First-principles data

Compound; Space group; Functional; Result
TaMnRhGa; F-43m, no. 216; r2SCAN meta-GGA; "mean Bader basin volume V_Bader of Ta 13.2 Å³; mean Bader basin volume V_Bader of Mn 12.4 Å³; mean Bader basin volume V_Bader of Rh 17.6 Å³; mean Bader basin volume V_Bader of Ga 12.3 Å³"
C4H7N5O; P-1; r²SCAN+rVV10; "mean Bader basin volume V_Bader of C 6.1 Å³; mean Bader basin volume V_Bader of H 4.2 Å³; mean Bader basin volume V_Bader of O 17.6 Å³; mean Bader basin volume V_Bader of N 14.0 Å³"
C12H40As2Mn3N8S8; P-1; r²SCAN+rVV10; "mean Bader basin volume V_Bader of N 13.3 Å³; mean Bader basin volume V_Bader of H 5.9 Å³; mean Bader basin volume V_Bader of Mn 11.6 Å³; mean Bader basin volume V_Bader of C 8.2 Å³; mean Bader basin volume V_Bader of As 13.8 Å³; mean Bader basin volume V_Bader of S 30.7 Å³"
Y4C2Te; Cmcm, no. 63; r2SCAN meta-GGA; "mean Bader basin volume V_Bader of Y 16.7 Å³; mean Bader basin volume V_Bader of C 22.3 Å³; mean Bader basin volume V_Bader of Te 38.6 Å³"
CaYNi; Cmcm, no. 63; r2SCAN meta-GGA; "mean Bader basin volume V_Bader of Ca 22.7 Å³; mean Bader basin volume V_Bader of Y 33.1 Å³; mean Bader basin volume V_Bader of Ni 25.9 Å³"
RbBiP4O12; C2/c, no. 15; r2SCAN meta-GGA; "mean Bader basin volume V_Bader of Rb 26.1 Å³; mean Bader basin volume V_Bader of Bi 16.3 Å³; mean Bader basin volume V_Bader of P 2.9 Å³; mean Bader basin volume V_Bader of O 16.0 Å³"
Sc2CuAl; P4/mmm; r2SCAN meta-GGA; "mean Bader basin volume V_Bader of Sc 12.1 Å³; mean Bader basin volume V_Bader of Cu 22.4 Å³; mean Bader basin volume V_Bader of Al 26.4 Å³"
NaBa4Al2B8O18Cl3; P4_2nm, no. 102; r2SCAN meta-GGA; "mean Bader basin volume V_Bader of Na 9.8 Å³; mean Bader basin volume V_Bader of Ba 24.9 Å³; mean Bader basin volume V_Bader of Al 3.5 Å³; mean Bader basin volume V_Bader of B 1.4 Å³; mean Bader basin volume V_Bader of O 15.3 Å³; mean Bader basin volume V_Bader of Cl 32.4 Å³"